First-principles data

Calculations on BaAu3Si [P4/nmm] with r2SCAN yield a ρ_calc of 11.02 g cm⁻³, a mean distance to the closest neighbouring atom of 2.668 Å and an average distance d_avg from Si to the 5 nearest atoms of 2.515 Å.
Calculations on MnPt2Pd6 [C2/m] with r2SCAN (remark: not the ground state) yield a ρ_calc of 13.38 g cm⁻³, a mean distance to the closest neighbouring atom of 2.733 Å, a lattice parameter a of 11.67 Å, a b of 3.908 Å, a unit-cell edge length c of 6.207 Å and a β (conventional cell) of 108.1 degrees.